Simulation summary

GGA-PBEsol run on orthorhombic Ga4SnSb2Te (space group Fmm2), biaxial ε∥ = +0.8%, (001) plane finished: atomic volume = 29.3 A^3/atom
r²SCAN run on hexagonal tantalum tungsten selenide TaW3Se8 (space group P-6m2) finished: density of states N(E) averaged over approximately EF ± 0.4 eV = 0.205 states/eV per atom